Simulation summary

r2SCAN run on tetragonal spinel Cu₂GeO₄ finished: volume = 10.8 Å³ per atom
r²SCAN+rVV10 run on trigonal Ga₂Mg₂Se₅ (space group P3̄m1) finished: volume = 23.2 Å³ per atom